rev-vdW-DF2 gives SnPbSe2 (P2_1/m) a volume of 28.0 Å³ per atom.

PET-MAD-S 1.6 (machine-learned potential) gives Ga5P2As3 (I-4m2) a volume of 21.7 Å³ per atom.

r2SCAN+rVV10 gives SrPbPBr (R3m) a lattice constant a of 4.249 Å, a lattice constant c of 23.68 Å, a density of 5.459 g/cm³ and a mean distance to the nearest neighbour of 2.947 Å.

SCAN predicts that ordered Zr0.125Ti0.875S (P-6m2) (remark: doubtful: it includes the strain energy of another functional's geometry) has a formation energy of -1.68 eV per atom.